When the (10-12) surface of YHf2N3 (P-3m1) is calculated with RPBE (remark: on (10−12), with the saddle 0.32 eV below the gas), the activation barrier Ea for dissociating gaseous H2O on the surface, calculated with the RPBE functional is 0.00 eV.
We ran RPBE on a (100)-oriented B1 HfN surface (remark: on (100), with the saddle 0.03 eV below the gas) and found that its activation barrier Ea for dissociating gaseous H2O on the surface, calculated with the RPBE functional is 0.00 eV.
When a (001)-oriented tetragonal ZrGeSb surface (P4/nmm, tetragonal) is calculated with RPBE (remark: on (001), O next to Zr, H to Sb), the activation barrier Ea for dissociating gaseous H2O on the surface, calculated with the RPBE functional is 1.17 eV, the RPBE energy of the H2O dissociation transition state relative to the gas-phase molecule and clean surface is 1.17 eV and the dissociative chemisorption energy of H2O with fragments on neighbouring sites at the RPBE level is 0.64 eV.
When a (010)-oriented orthorhombic Sc7As2Te2 surface (Imm2, orthorhombic) is calculated with RPBE (remark: on the Sc side of (010), with the saddle 0.54 eV below the gas), the activation barrier Ea for dissociating gaseous H2O on the surface, calculated with the RPBE functional is 0.00 eV.
When the (010) surface of ScHf2Sb (Cmcm) is calculated with RPBE (remark: on (010), O next to Sc, H to Sb and Sc), the activation barrier Ea for dissociating gaseous H2O on the surface, calculated with the RPBE functional is 0.25 eV, the activation barrier Ea for H2O(ads) dissociation calculated with the RPBE functional is 0.85 eV and the RPBE energy of the H2O dissociation transition state relative to the gas-phase molecule and clean surface is 0.253 eV.
We ran RPBE on a (11-2)-oriented monoclinic Ni7Ir3 surface (C2/m, monoclinic) (remark: on (11−2), O next to Ni, H to Ir) and found that its activation barrier Ea for dissociating gaseous H2O on the surface, calculated with the RPBE functional is 0.68 eV, its activation barrier Ea for H2O(ads) dissociation calculated with the RPBE functional is 0.80 eV and its RPBE energy of the H2O dissociation transition state relative to the gas-phase molecule and clean surface is 0.683 eV.
We ran RPBE on a (100)-oriented rock-salt NbC surface (Fm-3m, cubic) (remark: on (100), O next to Nb, H to C and Nb) and found that its activation barrier Ea for dissociating gaseous H2O on the surface, calculated with the RPBE functional is 0.47 eV, its activation barrier Ea for H2O(ads) dissociation calculated with the RPBE functional is 0.71 eV and its RPBE energy of the H2O dissociation transition state relative to the gas-phase molecule and clean surface is 0.468 eV.
We ran RPBE on a (11-20)-oriented trigonal MnFeSi surface (P3m1, trigonal) (remark: on (11−20), O next to Mn, H to Fe and Mn) and found that its activation barrier Ea for dissociating gaseous H2O on the surface, calculated with the RPBE functional is 0.34 eV, its activation barrier Ea for H2O(ads) dissociation calculated with the RPBE functional is 0.61 eV, its RPBE energy of the H2O dissociation transition state relative to the gas-phase molecule and clean surface is 0.34 eV and its dissociative chemisorption energy of H2O with fragments on neighbouring sites at the RPBE level is -0.32 eV.
We ran RPBE on a (112)-oriented tetragonal Hf2Ge surface (I4/mcm, tetragonal) (remark: on (112), with the saddle 0.41 eV below the gas) and found that its activation barrier Ea for dissociating gaseous H2O on the surface, calculated with the RPBE functional is 0.00 eV.
We ran RPBE on a (112)-oriented tetragonal Fe6CoGe surface (P4/mmm, tetragonal) (remark: on (112), next to Fe) and found that its activation barrier Ea for dissociating gaseous H2O on the surface, calculated with the RPBE functional is 0.43 eV, its activation barrier Ea for H2O(ads) dissociation calculated with the RPBE functional is 0.57 eV and its RPBE energy of the H2O dissociation transition state relative to the gas-phase molecule and clean surface is 0.43 eV.
When the (100) surface of Y3NiRh (P21/m) is calculated with RPBE (remark: on the second side of (100), with the saddle 0.47 eV below the gas), the activation barrier Ea for dissociating gaseous H2O on the surface, calculated with the RPBE functional is 0.00 eV.
We ran RPBE on a (01-18)-oriented rhombohedral Ti3MnCo4 surface (R-3m, rhombohedral) (remark: on (01−18), with the saddle 0.28 eV below the gas) and found that its activation barrier Ea for dissociating gaseous H2O on the surface, calculated with the RPBE functional is 0.00 eV.
We ran RPBE on a (001)-oriented tetragonal Zr2Sb surface (I4/mmm, tetragonal) (remark: on (001), next to Zr) and found that its activation barrier Ea for dissociating gaseous H2O on the surface, calculated with the RPBE functional is 0.39 eV, its activation barrier Ea for H2O(ads) dissociation calculated with the RPBE functional is 0.81 eV, its RPBE energy of the H2O dissociation transition state relative to the gas-phase molecule and clean surface is 0.39 eV and its dissociative chemisorption energy of H2O with fragments on neighbouring sites at the RPBE level is -1.21 eV.
When a (010)-oriented monoclinic Hf8C4N3 surface (C2/m, monoclinic) is calculated with RPBE (remark: on the Hf2CN side of (010), with the saddle 0.33 eV below the gas), the activation barrier Ea for dissociating gaseous H2O on the surface, calculated with the RPBE functional is 0.00 eV.
When a (210)-oriented orthorhombic CaPtIn surface (Pnma, orthorhombic) is calculated with RPBE (remark: on (210), with the saddle 0.25 eV below the gas), the activation barrier Ea for dissociating gaseous H2O on the surface, calculated with the RPBE functional is 0.00 eV.
We ran RPBE on a (110)-oriented zinc-blende GaN surface (F-43m, cubic) (remark: on (110), with the saddle 0.87 eV below the gas) and found that its activation barrier Ea for dissociating gaseous H2O on the surface, calculated with the RPBE functional is 0.00 eV.
We ran RPBE on a (001)-oriented tetragonal Ti4N5 surface (I4/m, tetragonal) (remark: on (001), with the saddle 0.12 eV below the gas) and found that its activation barrier Ea for dissociating gaseous H2O on the surface, calculated with the RPBE functional is 0.00 eV.
We ran RPBE on the (11-21) surface of HfSn2 (P6222) (remark: on (11−21), with the saddle 0.06 eV below the gas) and found that its activation barrier Ea for dissociating gaseous H2O on the surface, calculated with the RPBE functional is 0.00 eV.
We ran RPBE on the (101) surface of L10 NiPt (P4/mmm) (remark: on (101), O next to Ni, H to Pt) and found that its activation barrier Ea for dissociating gaseous H2O on the surface, calculated with the RPBE functional is 0.89 eV, its activation barrier Ea for H2O(ads) dissociation calculated with the RPBE functional is 1.00 eV and its RPBE energy of the H2O dissociation transition state relative to the gas-phase molecule and clean surface is 0.89 eV.
We ran RPBE on a (110)-oriented tetragonal Fe8Ni surface (I4/mmm, tetragonal) (remark: on the Fe side of (110), next to Fe) and found that its activation barrier Ea for dissociating gaseous H2O on the surface, calculated with the RPBE functional is 0.52 eV, its RPBE energy of the H2O dissociation transition state relative to the gas-phase molecule and clean surface is 0.516 eV and its dissociative chemisorption energy of H2O with fragments on neighbouring sites at the RPBE level is -1.20 eV.
When a (111)-oriented orthorhombic NbMoB surface (Cmcm, orthorhombic) is calculated with RPBE (remark: on (111), O next to Nb, H to B and Nb), the activation barrier Ea for dissociating gaseous H2O on the surface, calculated with the RPBE functional is 0.00 eV, the activation barrier Ea for H2O(ads) dissociation calculated with the RPBE functional is 0.55 eV and the RPBE energy of the H2O dissociation transition state relative to the gas-phase molecule and clean surface is 0.00 eV.
When a (100)-oriented tetragonal Ti5SiSb2 surface (I4/mcm, tetragonal) is calculated with RPBE (remark: on (100), with the saddle 0.57 eV below the gas), the activation barrier Ea for dissociating gaseous H2O on the surface, calculated with the RPBE functional is 0.00 eV.
When a (001)-oriented orthorhombic ZrPt2Cu surface (Pmmn, orthorhombic) is calculated with RPBE (remark: on (001), O next to Zr, H to Pt and Zr), the activation barrier Ea for dissociating gaseous H2O on the surface, calculated with the RPBE functional is 0.49 eV, the activation barrier Ea for H2O(ads) dissociation calculated with the RPBE functional is 0.72 eV, the RPBE energy of the H2O dissociation transition state relative to the gas-phase molecule and clean surface is 0.488 eV and the dissociative chemisorption energy of H2O with fragments on neighbouring sites at the RPBE level is -0.31 eV.
When a (110)-oriented cubic ordered Hf0.5Zr0.5Ru surface (Fm-3m, cubic) is calculated with RPBE (remark: on (110), with the saddle 0.23 eV below the gas), the activation barrier Ea for dissociating gaseous H2O on the surface, calculated with the RPBE functional is 0.00 eV.